Compound	Symmetry	Functional	States at the Fermi level [per eV per atom]
CsCl-type OsSi	-	r2SCAN	0.13
YMg14Zr	No. 187	r2SCAN	0.58
HfRu6Al5	No. 71	r2SCAN	0.78
CaScHfIr2	No. 119	r2SCAN	0.44
La2MgNi3Ga4	P-4m2	r2SCAN	0.68
Ca3YSc3Te8	No. 166	r²SCAN+rVV10	0.38
Re2SbO6	C2/c	r2SCAN	0.24
Al2C	No. 164	r2SCAN	0.14
TiCoRhSn	No. 216	r2SCAN	0.18
Zr3BTe	No. 63	r2SCAN	0.39
Ca2Pt4Ga3Sn	No. 115	r2SCAN	0.44
Ti2PdCu3	No. 15	r2SCAN	0.84
NiRhTe4	No. 12	r²SCAN+rVV10	0.37
Ca2Ru2As2N	C2/m	r2SCAN	0.46
RhPd6Ag	P4/mmm	r2SCAN	0.94
Y3Mg3CuGa2	No. 189	r2SCAN	0.40
Sr3Cu8Zn3	No. 71	r2SCAN	0.39
La6RuGe2	No. 189	r2SCAN	0.77
PtIn3Ga3Ge2	No. 189	r2SCAN	0.39
ScPtAl4Ge2	No. 166	r2SCAN	0.21
MgScSe2	P-3m1	r2SCAN	0.35
Hf3Co2Rh	No. 123	r2SCAN	0.52
LaCoAl2	No. 63	r2SCAN	0.43
CrPt6Ag	No. 123	r2SCAN	0.97
Zr2RuAl3	P63/mmc	r2SCAN	0.58
CoPt2Al4	No. 166	r2SCAN	0.18
Ti3Pd4Sn2	No. 164	r2SCAN	0.44
Sc6ZnAl3	No. 11	r2SCAN	0.76
Y3Se2	No. 164	r²SCAN+rVV10	0.60
La2Y3Co	No. 2	r2SCAN	0.92
HfZrGa	No. 69	r2SCAN	0.82
MnV2Te6	No. 12	r²SCAN+rVV10	0.46